| Compound | Case | Method | Remark | IP (surface with the higher vacuum level) [eV] | Ionisation energy on the lower-vacuum-level side [eV] | Electron affinity (EA) at the higher-vacuum-level face [eV] | Electron affinity of the surface with the lower vacuum level [eV] | Theoretical electronic band gap (counting any surface states) [eV] |
|---|---|---|---|---|---|---|---|---|
| unsupported (101) nanosheet comprising 5 cationic layers of t-Hf₀.₅Zr₀.₅O₂ (P42/nmc) | hkl relative to a 3.6 Å × 3.6 Å × 5.2 Å cell, alternating Hf and Zr cation planes, each surface covered with 1 NH₃ per 45 Å² cell | r²SCAN+rVV10 | not checked against measurements; it may have no barrier to the lower form; sensitive to the arrangement of H; only metastable; the k-mesh can miss a band edge | 5.80 | 5.60 | 1.40 | 1.20 | 4.4 |